First-principles data

Within r2SCAN+rVV10, an O atom (bonded to S) of intact adsorbed MeSO3H on Ru(0001)-p(2×2)-O (θ = 1/4, hcp sites) (coverage 0.99 per nm²) (remark: at best metastable, as a reacted form is lower) is found to have a bond length O-S of 1.42 Å and a height above the adsorbate-free surface's top heavy atom of 3.4 Å.
Within r2SCAN+rVV10, an O atom (bonded to S, and to Al of the surface) of intact adsorbed SO2 on bare RuAl(110) (coverage 1.00 per nm²) is found to have a bond length O-S of 1.57 Å, a bond length O-Al (to the surface) of 1.87 Å and a height above the adsorbate-free surface's top heavy atom of 1.9 Å.
Within RPBE at r2SCAN's lattice, an oxygen–sulfur defect pair (Oᵢ–S_O) in α-quartz silica (charge +1, C1 symmetry) is found to have a bond length O-S (at the defect) of 1.604 Å.
Within r2SCAN+rVV10, an O atom (in CH3O3S; bonded to S, and to Al of the surface; accepting an H bond from O) of the adsorbed product of the step OH* + MeSO3H → O3SMe* + H2O on hydroxylated α-Al₂O₃(0001) slab carrying 15.3 bridging OH groups per square nanometer of surface (coverage 0.73 per nm²) (remark: the product may have lower forms) is found to have a bond length O-S of 1.52 Å, a bond length O-Al (to the surface) of 1.94 Å, a hydrogen-bond length from H to its acceptor (accepted from O) of 2.26 Å and a height above the adsorbate-free surface's top heavy atom of 0.3 Å.
Within r2SCAN+rVV10, an O atom (bonded to S; one of 2 alike) of gaseous sulfuryl chloride (SO2Cl2) (isolated molecule) is found to have a bond length O-S of 1.42 Å.
An O atom (in OS; bonded to S, and to Si of the surface) of reacted SOCl2 (split into OS (on Co and Si) and 2 × Cl (on Co and Si)) on clean Si-Co-Si trilayer-terminated CoSi₂(111) (coverage 0.91 per nm²) was studied in r2SCAN+rVV10 (remark: other products may be lower), where its bond length O-S equals 1.68 Å, its bond length O-Si (to the surface) equals 1.72 Å and its height above the adsorbate-free surface's top heavy atom equals 1.6 Å.
Within r2SCAN+rVV10, an O atom (bonded to S) of gaseous thionyl chloride (SOCl2) (isolated molecule) is found to have a bond length O-S of 1.44 Å.